Simulation summary

## Ag2CdGeS2Te2 in Fmm2
r2SCAN results
remark: without LO-TO splitting
maximum zone-center phonon frequency (no LO-TO splitting): 322 cm^-1